{"formula": "tetragonal TiAs2", "sg": "P4/nmm, tetragonal", "xc": "r²SCAN", "bulk modulus [GPa]": 117}
{"formula": "orthorhombic ZrPtGe", "sg": "Pnma, orthorhombic", "xc": "GGA-PBE", "bulk modulus [GPa]": 170}
{"formula": "orthorhombic WNiB2", "sg": "Pnma, orthorhombic", "xc": "r²SCAN", "bulk modulus [GPa]": 326}
{"formula": "hexagonal LiBe6", "sg": "P-6m2, hexagonal", "xc": "r²SCAN", "bulk modulus [GPa]": 99}
{"formula": "vysotskite (PdS)", "sg": "P42/m", "xc": "r²SCAN", "bulk modulus [GPa]": 124}
{"formula": "DyRu2B2", "sg": "Fddd", "xc": "GGA-PBE", "bulk modulus [GPa]": 183}
{"formula": "barium monoferrite (BaFe2S4)", "xc": "r²SCAN+rVV10", "bulk modulus [GPa]": 35}
{"formula": "orthorhombic RbHgInF6", "sg": "Pmmm, orthorhombic", "xc": "r²SCAN+rVV10", "bulk modulus [GPa]": 33}
{"formula": "MoFeP2", "sg": "P63/mmc", "case": "no spin", "xc": "r²SCAN", "bulk modulus [GPa]": 221}
{"formula": "tetragonal MnCoSi4", "sg": "P4/mmm, tetragonal", "xc": "r²SCAN", "bulk modulus [GPa]": 192}
{"formula": "rhombohedral BiAlO3", "xc": "r²SCAN", "bulk modulus [GPa]": 133}
{"formula": "orthorhombic CrRe3B2", "sg": "Fmm2, orthorhombic", "xc": "r²SCAN", "bulk modulus [GPa]": 349}